Rh2CuTe in Fm-3m, #225 / r2SCAN+rVV10 (remark: the magnetic order is undecided) / total magnetic moment per atom 0.20 μB per atom
NaHf2N3 in I4/mmm, #139 / DFT-r2SCAN / total magnetic moment per atom 0.00 μB per atom
SrCuO2 in Cmcm, #63 / r2SCAN+U+rVV10 / total magnetic moment per atom 0.00 μB per atom
RuPSe in P21/c, #14 / DFT-r2SCAN / total magnetic moment per atom 0.00 μB per atom
Zr3N4 in Fd-3m / DFT-r2SCAN / total magnetic moment per atom 0.00 μB per atom
LiHf2N3 in C2/m, #12 / r2SCANh / total magnetic moment per atom 0.00 μB per atom
Mn12In4B3 in Im-3m / DFT-r2SCAN / total magnetic moment per atom 2.17 μB per atom
SnSi in F-43m, #216 / r2SCAN+rVV10 / total magnetic moment per atom 0.00 μB per atom
Cs3Li2CuTe3 in Cmme / HSE06+D3 / total magnetic moment per atom 0.00 μB per atom
KCuPtS3 in P-31m, #162 / DFT-r2SCAN / total magnetic moment per atom 0.00 μB per atom
Pt5Ge2 in C2/c, #15 / DFT-r2SCAN / total magnetic moment per atom 0.00 μB per atom
Bi3Te2S in P-3m1 / r2SCAN+rVV10 / total magnetic moment per atom 0.00 μB per atom
Zr2Ge2PS in P4mm, #99 / DFT-r2SCAN / total magnetic moment per atom 0.00 μB per atom
Ag2GeTe2S in Cmc21, #36 / r2SCAN+rVV10 / total magnetic moment per atom 0.00 μB per atom
Sn2RuTe2 in P21 / r2SCAN+rVV10 / total magnetic moment per atom 0.00 μB per atom
Pb2Al2S3 in P-3m1 / DFT-r2SCAN / total magnetic moment per atom 0.00 μB per atom